Within GGA-PBEsol, 1L-SnS (SnS-type) (at +2% biaxial strain, in a form with the polar displacement turned along the zigzag axis, on the polar form's lattice) (remark: not checked against measurements) is found to have a total energy minus that of the polar form of 6.15 meV per 4-atom cell.
Within r2SCAN+rVV10, a single layer of SnS-type SnSe (at +1% biaxial strain, in a form with the cell's two metals shifted opposite ways, on the polar form's lattice) (remark: not checked against measurements) is found to have a total energy minus that of the polar form of 72.70 meV per 4-atom cell.
a single layer of SnS-type GeS (polar mode amplitude set to zero at the polar-phase cell parameters, biaxial strain +4%) was studied in r2SCAN+rVV10 (remark: not checked against measurements), where its total energy minus that of the polar form equals 1032.09 meV per 4-atom cell.
Within LDA, an SnS-type monolayer of GeSe (at +1% biaxial strain, in a form with no polar shift, on the polar form's lattice) (remark: not checked against measurements) is found to have a total energy minus that of the polar form of 41.07 meV per 4-atom cell.